Calculated properties

Formula & Method & Length of the first reactant's molybdenum–fluorine bond undergoing reaction [angstrom] & Mayer bond order in reactant 1 of the Mo–F bond involved in the reaction & Hirshfeld atomic charge on molybdenum in reactant 1 [e] & Reacting Al-N bond distance in reactant 2 [angstrom] & Mayer bond order in reactant 2 of the Al–N bond involved in the reaction & Charge on the aluminum centre in the second reactant by Hirshfeld partitioning [e] \\
\hline
gas-phase ligand-transfer reaction leading from MoF5 + Al(N(CH3)2)3 to Mo(N(CH3)2)F4 + Al(N(CH3)2)2F & ωB97X-D3(BJ) & 1.81 & 0.96 & 1.08 & 1.78 & 1.11 & 0.58 \\